Simulation summary

CH2CCH2 on Mo(111) | r2SCAN+rVV10//rev-vdW-DF2 (remark: the same calculation in rev-vdW-DF2 missed its lab check on binding energies) | harmonic Gibbs free energy of adsorption at 10 Pa and 200 °C -1.64 eV | harmonic Gibbs free energy of adsorption at 10 Pa and 300 °C -1.38 eV | harmonic Gibbs free energy of adsorption at 10 Pa and 400 °C -1.11 eV
CH3CH2CH2CH3 on Ru(10-15) | rev-vdW-DF2 (remark: this method missed its lab check on binding energies) | harmonic Gibbs free energy of adsorption at 10 Pa and 200 °C 0.36 eV | harmonic Gibbs free energy of adsorption at 10 Pa and 300 °C 0.60 eV | harmonic Gibbs free energy of adsorption at 10 Pa and 400 °C 0.83 eV